Compound; Symmetry; System; Functional; Remark; Result
gallium nitride; -; Ni incorporated on the Ga sublattice (Ni_Ga), q = -1, S = 1, approximate C1 symmetry; DD-PBE0 on HSE06 geometries; -; "total gallium spin population 0.03 electrons; total nitrogen spin population 0.29 electrons; total nickel spin population 1.68 electrons"
InGaZnO4; P2/m; interstitial N, Ga and Zn ordered in rows, charge +1, spin 1, about Cs symmetry; hybrid DFT (HSE06); this charge is never the stable one; "total gallium spin population 0.01 electrons; total indium spin population 0.07 electrons; total nitrogen spin population 1.20 electrons; total oxygen spin population 0.73 electrons; total zinc spin population 0.00 electrons"